According to PET-OMat-S (machine-learned potential), InBP$_{2}$ in P-4m2 has a volume of 18.0 Å³ per atom.